DFT results

crystal  case  theory  remark  result
bare ZrN(100)  ordered monolayer of the carboxylic acid C5H10O2 (R-COOH → RCOO* + ½ H2, R = butyl), 4.77 molecules per nm², 1 per cell  BEEF-vdW on rev-vdW-DF2 geometries  not checked against measurements  average reaction energy per adsorbate (uncoated surface and gas as reference, negative = favourable) -2.98 eV; substrate workfunction (WF) before SAM deposition 2.71 eV
m-hafnium dioxide  tin–nitrogen defect pair (Sn(Hf)–N(O)), charge +2, spin 1/2, on the O site with 3 Hf at a mean 2.08 Å, about C1 symmetry, nucleus: O with 3 Hf at 2.05 to 2.15 Å, 2.6 Å from the atom with the most spin  DFT-HSE06  the sign means little, as η is near 1  ¹⁷O quadrupolar coupling constant C_Q 0.79 MHz; η_Q 0.92
hydroxylated α-Al2O3(1-102) substrate with 4.1 × 10¹⁴ terminal and 4.1 × 10¹⁴ bridging OH groups per cm²  C atom (in C2H5S; bonded to 2 H, C and S) of reacted EtSH (split into C2H5S (on Al) and H (on O)), adsorbate coverage of 0.82 per nm²  HSE06 ΔSCF on r2SCAN+rVV10 geometries  its lab check passed, but had no case like this; other products may be lower  binding energy E_b of the carbon 1s level with respect to the vacuum level of the surface without adsorbates (calibrated to one measured line) 290.03 eV
amorphous 10:1:1 indium-gallium-zinc oxide  H atom (of a hydroxyl; nearest O at 1.017 and 1.53 Å; its O has In at 2.08 Å (which has 3 O), In at 2.21 Å (6 O), In at 2.43 Å (5 O)) at interstitial H (charge -1; as a hydroxyl; nearest metals In at 2.6 Å, In at 2.6 Å, In at 2.7 Å, In at 2.8 Å and In at 3.1 Å)  HSE06 on r2SCAN geometries  such values missed their lab check, which had only other elements; a learned potential made the glass; it may ionize in a larger cell; metals trap two of the electrons, and in HSE06 such forms are almost never as stable as charge +1  ²H quadrupolar coupling constant (C_Q) 0.155 MHz; asymmetry parameter η of the electric field gradient tensor 0.07